Computed values

When BaVO3 in P63/mmc is calculated with DFT-PBE, the formation energy is -2.64 eV per atom. We ran DFT-HSE06 on BaF₈Y₂ in C2/m and found that its formation energy is -4.28 eV per atom. We ran DFT-r2SCAN on BeCo₃W₂ in Cmcm (NSP calculation) and found that its shear modulus is 144 GPa and its Young's modulus is 372 GPa. When CoMnNa₂O₄ in P2/m is calculated with DFT-r2SCAN, the formation energy is -1.80 eV per atom. When PaRbS₃ in Pm3̄m is calculated with DFT-r2SCAN, the net magnetic moment is 0.00 μB per atom. When CdO₄Y₂ in Fd3̄m is calculated with DFT-r2SCAN, the density is 5.44 g/cm³, the energy above competing phases is 82 meV/atom and the cohesive energy is 6.00 eV/atom. When Au₂Cl₄Pb in P4/mmm is calculated with DFT-HSE06, the volume is 29.7 Å³ per atom. When CSi₃Ta₂Zr₃ in P6₃/mcm is calculated with DFT-r2SCAN, the net magnetic moment is 0.00 μB per atom. We ran r²SCAN+rVV10 on AuBr₃ClRb in Pc and found that its formation energy is -0.94 eV per atom. When CaCu3O4 in Pm-3n (double counting: following, kelvin: 600) is calculated with PBEsol+DMFT at 600 K, the magnetic ions' share of the states at the poorer edge of the gap by DMFT, taken as 0 if there is no gap or a wide band sets it is 55 %. We ran DFT-PBEsol on NaO₃Os in P2₁/m and found that its density is 8.02 g/cm³ and its states at Fermi level is 0.26 per eV per atom. We ran DFT-PBE on As₃Cr₄Mn₃ in I4/mmm and found that its density is 7.31 g/cm³, its energy above competing phases is 111 meV/atom, its cohesive energy is 3.75 eV/atom and its states at Fermi level is 0.73 per eV per atom.